Calculated properties

crystal, space group, case, method, remark, "initial-state EB(defective) − EB(pristine) for Zn 2p, averaged over 3 atoms 2.8 Å from the defect center [eV]", "initial-state EB(defective) − EB(pristine) for Zn 2p, averaged over 2 atoms 3.6 Å from the defect center [eV]", "initial-state EB(defective) − EB(pristine) for Zn 2p, averaged over 2 atoms 4.2 Å from the defect center [eV]", "initial-state EB(defective) − EB(pristine) for Zn 2p, averaged over 2 atoms 4.3 Å from the defect center [eV]", "initial-state EB(defective) − EB(pristine) for Zn 2p, averaged over 2 atoms 4.6 Å from the defect center [eV]"
wurtzite ZnO, P63mc, "Li on Zn's site next to Si on Zn's site, charge +1", r²SCAN, "such values missed their lab check, which had only other elements", 0.62, 0.79, 0.10, 0.78, 0.07